Computed values

PET-OMat-S (machine-learned potential) predicts that the Se(P) defect in Pa₃P₄ in I4̄3d, #220 (site fraction 1/16) has a substitution energy of 0.06 eV.
GAM gives Nb10C7 in C2/m (remark: doubtful: it includes the strain energy of another functional's geometry) an E_form of -0.13 eV per atom.
optPBE-vdW predicts that Zn₃CuPt in C2/c, #15 (remark: doubtful: it includes the strain energy of another functional's geometry) has an E_form of -0.26 eV per atom.
LDA gives BiCoRbCl₆(112̄0) in P312, #149 (film thickness 6.7 Å) an electron affinity χ of 5.53 eV.
MACE-MPA-0 (machine-learned potential) predicts that Au₃TiMg₂(110) in P4/mmm, #123 (film thickness 8.9 Å) has a γ_surf of 0.93 J/m².
HSE06+D3(BJ) gives a 2D sheet of Sb₄S₂SeTe₃ in Cm, #8 (layer count 1) a theoretical energy gap of 1.30 eV.
EAM (force field) predicts that CuCo₅Ti₄ in P4/mmm, #123 (remark: doubtful: it relaxed to a cell whose proportions differ from the given one's by over 8%) has a bulk modulus K of 133 GPa.
r²SCAN predicts that ReUB₄(010) in Cmmm, #65 (film thickness 9.3 Å) has a mean nearest-neighbour (NN) spacing of 1.992 Å, a slab thickness d between the centres of the outermost atoms of 8.101 Å and a shortest interatomic distance of 1.730 Å.
GGA-PBEsol predicts that the V(Pd)⁰ defect (site 2 of 3) in Al₆AuPd₅ in P2/m, #10 (24 atoms per supercell, pure elements as reference) has an energy of formation of 1.82 eV.
LDA predicts that Sc2RuBi in P4/mmm has a theoretical energy gap of 0.00 eV.
GGA-PBEsol predicts that Al₆Ti₄ZrHf₃ in Imm2, #44 has a volume per atom of 17.4 Å³/atom.
GGA-PBEsol predicts that Mg₁₂S₁₀TeSe in C2, #5 has an average electron effective mass of 0.26 m0.